At the RPBE ΔSCF on r2SCAN+rVV10 geometries level, a surface Mo atom (bonded to 10 Mo, and to C and Ga of the adsorbate; 0.1 Å above the adsorbate-free surface's top heavy atom) beside reacted GaMe3 (split into CH3Ga (on Mo) and 2 × CH3 (on Mo)) on bare Mo(110) (coverage 0.89 per nm²) (remark: its lab check passed, but had no case like this; other products may be lower) shows a binding energy of the Mo 3d5/2 photoemission line (zero at the Fermi level, calibrated using one measured line) of 227.80 eV and a Mo 3d5/2 CLS relative to the substrate component of -0.09 eV.